First-principles data

Task: estimate the HSE06 result for V_O in TaAgO3 (R-3c, #167) (remark: further charges may be stable).
Answer: E(2+/0) - E_VBM 2.77 eV and E_CBM - E(2+/0) 0.61 eV

Q: What does r²SCAN+rVV10 give for the (10-12) face of Mn2SrSb2 (P-3m1, #164) (outermost layer Sb, subsurface Mn)?
A: The E_surf is 0.83 J/m².

Q: What does r²SCAN+U give for the (010) face of orthorhombic VCrO4 (Cmcm, #63) (outermost layer half a plane of Cr, subsurface 2 O)?
A: The change in distance of the outermost Cr atoms from the slab midplane on relaxation is -1.31 Å.

Task: estimate the RPA+ on HSE06's orbitals result for Cr hopping between interstitial positions in GaN (wurtzite, q=+3, unpaired electrons: 3) (remark: this method missed its lab check).
Answer: barrier height for (0 0 1) in-plane migration 2.28 eV